DFT results

| formula | symmetry | case | theory | cell volume per atom [Å3/atom] |
|---|---|---|---|---|
| ordered CdSe₀.₅Te₀.₅ | #115 | biaxially strained by -0.8% in the (001) plane | bond-order (force field) | 30.4 |
| titanium orthosilicate (TiSiO₄) | #65 | +2% axial strain in the [001] direction | rigid-ion Morse (force field) | 9.4 |
| La₂YAl₃O₉ | #65 | biaxially strained by +2.4% in the (001) plane | GGA-PBEsol | 10.8 |
| FeRhNi₂ | #225 | - | MACE-MPA-0 (machine-learned potential) | 12.4 |